Simulation summary

A neutral Rh vacancy defect (VRh) in CuRh<sub>2</sub>Sr<sub>3</sub> in R-3c, rhombohedral (24-atom supercell, referenced to the pure elements) was studied in vdW-DF-cx (remark: doubtful: it includes the strain energy of another functional's geometry), where its defect formation energy equals 0.64 eV.

Within r2SCAN meta-GGA, substitutional Se on the O site (SeO) (4-fold site) in O<sub>6</sub>Pt<sub>2</sub>RhZn in Cmmm, orthorhombic (site fraction 1/18) is found to have a density of states within about 0.4 eV of the Fermi level of 0.228 states/eV per atom, a spin polarisation near the Fermi level of -3.89 %, a net spin moment of the cell of 0.634 μB and a largest spin moment on one atom of 0.661 μB.

Within r2SCAN meta-GGA, Pb<sub>3</sub>SeSn<sub>2</sub>Te<sub>4</sub> (100) in I4/mmm, tetragonal (d<sub>slab</sub> = 8.9 Å) is found to have an electron affinity of 3.89 eV.

Au<sub>2</sub>Pd<sub>5</sub>Te in I4/mmm, tetragonal was studied in DFT (PBEsol), where its volume equals 15.9 Å³/atom.